1. rhombohedral PbHgTe2 (R-3m), under 2 GPa pressure: DFT (r2SCAN) D(E) averaged from about 0.2 eV below to about 0.2 eV above EF 0.317 states/eV per atom, mean Fermi velocity ⟨vF⟩ 6.652 10⁵ m/s
2. TaWS3Se (P3m1): vdW-DF D(E) averaged from about 0.2 eV below to about 0.2 eV above EF 0.438 states/eV per atom
3. tetragonal ScCu2 (I4/mmm), biaxially strained by -0.8% in the (001) plane: PBE+rVV10L D(E) averaged from about 0.2 eV below to about 0.2 eV above EF 0.402 states/eV per atom, mean Fermi velocity ⟨vF⟩ 4.909 10⁵ m/s, strain-induced change in total energy 0.984 meV/atom, average in-plane stress (σxx + σyy)/2 (tensile > 0) -1.229 GPa
4. SnMoSe3Te (P3m1): DFT (LDA) D(E) averaged from about 0.2 eV below to about 0.2 eV above EF 0.315 states/eV per atom
5. beta-LiPb (Pm-3m): DFT-PBEsol D(E) averaged from about 0.2 eV below to about 0.2 eV above EF 0.342 states/eV per atom, mean Fermi velocity ⟨vF⟩ 13.97 10⁵ m/s, polycrystalline shear modulus in the Voigt-Reuss-Hill approximation 13.18 GPa, Hill-averaged Young's modulus 35.31 GPa, stiffness matrix element C11 48.33 GPa, stiffness matrix element C12 30.97 GPa
6. trigonal TiReS2Te2 (P3m1): MS2 D(E) averaged from about 0.2 eV below to about 0.2 eV above EF 0.643 states/eV per atom
7. rhombohedral ZrNi (R-3m), under 7.5 GPa pressure: DFT-PBE D(E) averaged from about 0.2 eV below to about 0.2 eV above EF 0.765 states/eV per atom, mean Fermi velocity ⟨vF⟩ 4.376 10⁵ m/s
8. TaNbCN (P3m1): DFT-PBE D(E) averaged from about 0.2 eV below to about 0.2 eV above EF 0.409 states/eV per atom, mean Fermi velocity ⟨vF⟩ 4.520 10⁵ m/s, polycrystalline shear modulus in the Voigt-Reuss-Hill approximation 163.6 GPa, Hill-averaged Young's modulus 418.1 GPa, stiffness matrix element C11 583.2 GPa, stiffness matrix element C12 185.5 GPa
9. ZrSeTe, two-dimensional structure: DFT (LDA) D(E) averaged from about 0.2 eV below to about 0.2 eV above EF 0.289 states/eV per atom
10. TaS2, sheet: DFT (LDA) D(E) averaged from about 0.2 eV below to about 0.2 eV above EF 0.492 states/eV per atom
11. rhombohedral NaCu4Bi2 (R-3m): DFT-PBE D(E) averaged from about 0.2 eV below to about 0.2 eV above EF 0.366 states/eV per atom
12. Ca2BiTaO6 (P4/mmm): LAK D(E) averaged from about 0.2 eV below to about 0.2 eV above EF 0.091 states/eV per atom
13. MnCoAgSn (F-43m), +1.6% uniaxial strain along [111], other dimensions held: DFT (LDA) D(E) averaged from about 0.2 eV below to about 0.2 eV above EF 0.821 states/eV per atom, mean Fermi velocity ⟨vF⟩ 3.478 10⁵ m/s, spin polarization around the Fermi energy -30.15 %, largest single-site spin moment (m_max) 3.298 Bohr magnetons, strain-induced change in total energy 2.158 meV/atom, applied uniaxial stress (σ > 0 for tension) 2.934 GPa
14. Na2AgMnF6 (Fm-3m): DFT (LDA) D(E) averaged from about 0.2 eV below to about 0.2 eV above EF 0.172 states/eV per atom, spin polarization around the Fermi energy 100 %, largest single-site spin moment (m_max) 3.982 Bohr magnetons
15. orthorhombic WMoN (Imma), +4.5% shear deformation between [100] and [001]: DFT (LDA) D(E) averaged from about 0.2 eV below to about 0.2 eV above EF 0.509 states/eV per atom
16. Cu2NI (C2): DFT-PBEsol D(E) averaged from about 0.2 eV below to about 0.2 eV above EF 0.687 states/eV per atom, mean Fermi velocity ⟨vF⟩ 3.390 10⁵ m/s
17. rhombohedral InGaNSb (R3m), uniaxial [0001] strain of -2.4%, laterally clamped: DFT (r2SCAN) D(E) averaged from about 0.2 eV below to about 0.2 eV above EF 0.163 states/eV per atom
18. monoclinic Co2NiCu (Cm): DFT-PBEsol D(E) averaged from about 0.2 eV below to about 0.2 eV above EF 1.077 states/eV per atom, mean Fermi velocity ⟨vF⟩ 2.567 10⁵ m/s, spin polarization around the Fermi energy -69.18 %, largest single-site spin moment (m_max) 1.655 Bohr magnetons
19. rhombohedral MgGePBi (R3m), uniaxial strain ε = -1.6% along [1-100]: DFT-PBE (remark: doubtful) D(E) averaged from about 0.2 eV below to about 0.2 eV above EF 0.353 states/eV per atom
20. SnCuO2 (P4mm): DFT (LDA) D(E) averaged from about 0.2 eV below to about 0.2 eV above EF 0.493 states/eV per atom, mean Fermi velocity ⟨vF⟩ 3.058 10⁵ m/s
21. orthorhombic SnH4 (Cmcm): DFT-PBEsol D(E) averaged from about 0.2 eV below to about 0.2 eV above EF 0.150 states/eV per atom
22. orthorhombic YVCoAg (Amm2): DFT-PBE D(E) averaged from about 0.2 eV below to about 0.2 eV above EF 0.678 states/eV per atom, mean Fermi velocity ⟨vF⟩ 1.961 10⁵ m/s
23. orthorhombic TiNbSi4 (F222): DFT-PBEsol D(E) averaged from about 0.2 eV below to about 0.2 eV above EF 0.255 states/eV per atom
24. SnTiMoSe6 (Cm): DFT (LDA) (remark: doubtful) D(E) averaged from about 0.2 eV below to about 0.2 eV above EF 0.432 states/eV per atom